Calculated properties

* BeFeN$_2$ in I-42d, #122: r2SCAN meta-GGA maximum on-site magnetic moment 2.27 μ_B, magnetic polarization J 0.00 T, absolute value of the spin polarization at E$_F$ 0.0 %, E(lowest non-FM order) − E(FM) -173.1 meV per magnetic atom
* WCl4 in Fdd2: r2SCAN meta-GGA maximum on-site magnetic moment 1.00 μ_B, magnetic polarization J 0.00 T, E(lowest non-FM order) − E(FM) -46 meV per magnetic atom
* CuCoO$_3$ in R-3, #148: r2SCAN meta-GGA maximum on-site magnetic moment 0.82 μ_B, magnetic polarization J 0.00 T, E(lowest non-FM order) − E(FM) -29 meV per magnetic atom
* K$_2$MnO$_3$ in C2/c, #15: r2SCAN+U maximum on-site magnetic moment 2.63 μ_B, magnetic polarization J 0.00 T, E(lowest non-FM order) − E(FM) -62.6 meV per magnetic atom
* La3MnAsO3Te in P4/nmm: r2SCAN meta-GGA maximum on-site magnetic moment 3.91 μ_B, magnetic polarization J 0.00 T, E(lowest non-FM order) − E(FM) -477 meV per magnetic atom
* Au$_2$ReCl$_6$ in P2/c, #13: r2SCAN+rVV10 maximum on-site magnetic moment 1.61 μ_B, magnetic polarization J 0.00 T, E(lowest non-FM order) − E(FM) -7 meV per magnetic atom
* K$_2$FeIO$_6$ in Fm-3m, #225: r2SCAN+rVV10 maximum on-site magnetic moment 3.85 μ_B, magnetic polarization J 0.00 T, E(lowest non-FM order) − E(FM) -101 meV per magnetic atom
* Mn$_2$O$_3$(OH) in Pc, #7: r2SCAN+U maximum on-site magnetic moment 3.37 μ_B, magnetic polarization J 1.34 T, absolute value of the spin polarization at E$_F$ 100 %, E(lowest non-FM order) − E(FM) 10 meV per magnetic atom
* Ba$_2$CrMoO$_6$ in Fm-3m, #225: r2SCAN meta-GGA maximum on-site magnetic moment 2.26 μ_B, magnetic polarization J 0.18 T, absolute value of the spin polarization at E$_F$ 100 %, E(lowest non-FM order) − E(FM) 128 meV per magnetic atom
* VPoCl$_6$ in P-31m, #162: r2SCAN+U maximum on-site magnetic moment 2.47 μ_B, magnetic polarization J 0.00 T, E(lowest non-FM order) − E(FM) -3 meV per magnetic atom
* LuMn4Si2 in Cmmm: r2SCAN meta-GGA maximum on-site magnetic moment 3.36 μ_B, magnetic polarization J 0.00 T, absolute value of the spin polarization at E$_F$ 0.0 %
* Zn$_2$FeTaO$_6$ in R3, #146: r2SCAN meta-GGA maximum on-site magnetic moment 3.88 μ_B, magnetic polarization J 0.00 T, E(lowest non-FM order) − E(FM) -14 meV per magnetic atom
* spinel Ni$_3$O$_4$: r2SCAN meta-GGA maximum on-site magnetic moment 1.70 μ_B, magnetic polarization J 0.00 T, absolute value of the spin polarization at E$_F$ 100 %, E(lowest non-FM order) − E(FM) -279 meV per magnetic atom
* LiFeO3 in R3c: r2SCAN+U maximum on-site magnetic moment 2.71 μ_B, magnetic polarization J 0.80 T, E(lowest non-FM order) − E(FM) 15 meV per magnetic atom
* CdZn$_2$MnS$_4$ in P3m1, #156: r2SCAN meta-GGA maximum on-site magnetic moment 4.15 μ_B, magnetic polarization J 0.00 T, E(lowest non-FM order) − E(FM) -106 meV per magnetic atom
* Na$_2$Fe$_3$F$_8$ in R-3m, #166: r2SCAN+U (remark: the magnetic order is undecided) maximum on-site magnetic moment 3.50 μ_B, magnetic polarization J 0.79 T, E(lowest non-FM order) − E(FM) -0.1 meV per magnetic atom